Computed values

| Compound | System | Theory | Remark | Result |
|---|---|---|---|---|
| Si DB with three C nearest neighbours near the interface of SiO$_2$/4H-SiC, polar faces | 0.8 Å into the 4H-SiC from interface 1, the Si face, (0001), of 4H-SiC against SiO2, total charge 0, reaction: Si-H + H′2 → Si-H′ + HH′ | HSE06 | one path at one site in one model; an end point may not be fully relaxed; the reactants have a lower arrangement; the products have a lower arrangement; this method missed its lab check | reaction energy (final less initial state) 0.00 eV |
| near-interfacial V_O center in the SiO$_2$ (amorphous)/β-Ga$_2$O$_3$($\bar{2}$01) stack | 1.7 Å into the β-Ga2O3 from interface 1, total charge 0, reaction: the O vacancy + H2 → 2 H on its cations | RPBE + transition-state theory with a kT/h prefactor | one path at one site in one model; not checked against measurements | log10 of the zero-point-corrected reverse rate per second (at 125 °C) -7.6; log10 of the zero-point-corrected reverse rate per second (at 400 °C) 1.0 |